Q: What does r²SCAN give for Ce2Mn8Al9 in R-3m?
A: The cell volume per atom is 16.9 Å^3/atom.